Simulation summary

Crystal & System & Method & Remark & Result \\
\hline
amorphous gallium zinc oxide with an atomic Ga:Zn ratio of 1:2 & O atom (bonded to 1 Ga and 2 Zn; 3.73 Å from the defect) at an O vacancy (charge +2; the missing O was bonded to 1 Ga and 2 Zn; nearest metals Ga at 1.9 Å, Zn at 2.6 Å, Zn at 3.0 Å, Ga at 3.0 Å and Zn at 3.6 Å) & HSE06 on r²SCAN geometries & such values missed their lab check; a learned potential made the glass & quadrupole coupling C_Q of ¹⁷O 5.37 MHz \\
amorphous indium gallium zinc oxide with an atomic ratio of In:Ga:Zn = 1:2:1 & O atom (bonded to 2 Ga and 1 Zn; 3.09 Å from the defect) at interstitial H (charge -1; as a hydroxyl; nearest metals Ga at 2.5 Å, Ga at 2.5 Å, Ga at 2.8 Å, In at 2.8 Å and In at 3.0 Å) & DFT-r2SCAN & such values missed their lab check; a learned potential made the glass; it may ionize in a larger cell; metals trap two of the electrons, and in HSE06 such forms are almost never as stable as charge +1; includes a lasting rearrangement of the glass; the sign means little, as η is near 1 & quadrupole coupling C_Q of ¹⁷O -4.46 MHz; field-gradient asymmetry η 0.92 \\